Simulation summary

[r²SCAN, against HSE06's band edges] SrY2O4 [Pnma], K on Sr's site: defect's acceptor level, above the valence-band top = 0.74 eV, defect's deepest level, from the nearer band edge = 0.74 eV
[r2SCAN] La2Ir2Ga [#64]: shear modulus = 21 GPa, Young's modulus = 60 GPa
[HSE06] KNaTe [#62]: calculated least direct gap = 2.89 eV
[HSE06] CuTi2O5 [#15]: volume = 10.6 Å³ per atom
[r²SCAN+D4] ZrNb2Te6 [C2/m]: energy of formation = -0.66 eV per atom
[r2SCAN] Sc5Ga2Sb [#63]: net moment = 0.00 μB per atom
[RPBE] Ca2AuGa7 [#99], (112) facet (remark: relaxed again to a volume 8% larger than its try's): adsorption energy of H by RPBE = 0.07 eV
[PBEsol] FeBe12 [#139]: volume = 7.9 Å³ per atom